First-principles data

Si in Fd$\bar{3}$m, struck Si lattice atom, 144-atom simulation box at 0 K, one trajectory at recoil energy 20.6 eV, 4 bonded Si neighbours, knock-on along [0.72 1 0.27] at 24° to the direction towards one of them, Si atom 2.1 Å forward along the recoil axis and 1.0 Å off it / RPBE on r²SCAN geometries (remark: not checked against measurements) / potential energy over the perfect crystal's (at the trajectory's highest frame) 15.92 eV
ordered Si$_{0.5}$Ge$_{0.5}$ in F$\bar{4}$3m, struck Ge lattice atom, 17.2 eV transferred to an atom coordinated to 4 Si, single event, 144 atoms per cell, 0 K, initial momentum along [-0.08 -1 -0.75], 33° off the direction to a bonded atom, Ge lying 3.9 Å downrange at a lateral offset of 0.6 Å / r2SCAN (remark: not checked against measurements) / potential energy over the perfect crystal's (at the trajectory's highest frame) 14.32 eV
HfO$_2$, struck O lattice atom, monoclinic baddeleyite structure, axes a < b < c, β = 99°, bonded to 3 Hf, 192-atom cell at 0 K, kicked along [0.79 -1 0.68], 33° from pointing at a bonded neighbour, on a line that passes 1.0 Å from the O atom 2.6 Å ahead, one trajectory after a recoil of 29.7 eV / HSE06 on r²SCAN geometries (remark: not checked against measurements) / potential energy over the perfect crystal's (at the trajectory's highest frame) 20.94 eV
AlN in P63mc, recoiling N atom, wurtzite structure, bonded to 4 Al, 192-atom cell at 0 K, kicked along [-1 0.57 0.43 0.55], 33° from pointing at a bonded neighbour, on a line that passes 1.0 Å from the Al atom 1.6 Å ahead, one trajectory after a recoil of 20.6 eV / r²SCAN molecular dynamics / potential energy over the perfect crystal's (at 26.38 fs) 15.64 eV / potential energy over the perfect crystal's (at 39.42 fs) 16.29 eV / potential energy over the perfect crystal's (at 60.47 fs) 17.48 eV / potential energy over the perfect crystal's (at 88.54 fs) 14.65 eV / potential energy over the perfect crystal's (at 130.65 fs) 14.16 eV / potential energy over the perfect crystal's (at 197.31 fs) 13.97 eV
MgO in Fm-3m, recoiling O atom, bonded to 6 Mg, 184-atom cell at 0 K, kicked along [-0.24 -0.73 1], 37° from pointing at a bonded neighbour, on a line that passes 0.7 Å from the O atom 2.9 Å ahead, one trajectory after a recoil of 24.8 eV / r2SCAN (remark: not checked against measurements) / potential energy over the perfect crystal's (at the trajectory's highest frame) 19.30 eV
Al$_2$O$_3$, struck Al lattice atom, corundum-type, single 88.7 eV recoil event in a cell of 190 atoms at 0 K, primary knock-on atom bonded to 6 O, launched ~3° off [10$\bar{1}$0] and 37° off the vector to a bonded neighbour, aimed to miss the Al atom 2.7 Å ahead by 0.6 Å / HSE06 on r²SCAN geometries (remark: not checked against measurements) / potential energy over the perfect crystal's (at the trajectory's highest frame) 57.53 eV
SiC in P6$_3$mc, struck C lattice atom, single 22.6 eV recoil event, 4H structure, one of the nonequivalent lattice sites, 4-fold coordinated by Si, 192-atom simulation cell, T = 0 K, initial velocity along [-0.03 -0.97 1 0.8] at 57° to a nearest-neighbor direction, aimed 1.6 Å wide of the Si atom 4.1 Å ahead / HSE06 on r²SCAN geometries (remark: not checked against measurements) / potential energy over the perfect crystal's (at the trajectory's highest frame) 19.96 eV
Si$_3$N$_4$, struck Si lattice atom, one simulation in a β-Si$_3$N$_4$-type supercell of 182 atoms at 0 K, 39.1 eV transferred to an atom bound to 4 N atoms, driving it away from one of them roughly 3° off that bond's line, 68° off the direction of a bonded atom and 87° off the c direction, along a line passing 1.4 Å from the N atom 4.8 Å further on / r²SCAN molecular dynamics / potential energy over the perfect crystal's (at 3.43 fs) 2.67 eV / potential energy over the perfect crystal's (at 4.82 fs) 3.90 eV / potential energy over the perfect crystal's (at 7.68 fs) 5.82 eV / potential energy over the perfect crystal's (at 11.39 fs) 8.51 eV / potential energy over the perfect crystal's (at 16.1 fs) 12.54 eV / potential energy over the perfect crystal's (at 24.9 fs) 19.19 eV
C in Fd$\bar{3}$m, struck C lattice atom, single 35.7 eV recoil event, 4 C nearest neighbours, 184-atom supercell at 0 K, initial velocity ~3° from [111] and 3° from the vector to one of those neighbours, aimed to miss the C atom 1.5 Å ahead by 0.1 Å / r²SCAN molecular dynamics / potential energy over the perfect crystal's (at 23.73 fs) 28.22 eV / potential energy over the perfect crystal's (at 35.57 fs) 27.35 eV / potential energy over the perfect crystal's (at 54.54 fs) 25.89 eV / potential energy over the perfect crystal's (at 81.93 fs) 24.05 eV / potential energy over the perfect crystal's (at 121.56 fs) 22.95 eV
SiO$_2$, struck Si lattice atom, α-quartz structure, bonded to 4 O, 180-atom cell at 0 K, kicked about 3° off the line of one of its bonds, away from that neighbour, 66° from pointing at a bonded neighbour, 68° from the c axis, on a line that passes 1.4 Å from the Si atom 4.7 Å ahead, one trajectory after a recoil of 39.1 eV / PBEsol on r²SCAN geometries (remark: not checked against measurements) / potential energy over the perfect crystal's (at the trajectory's highest frame) 29.91 eV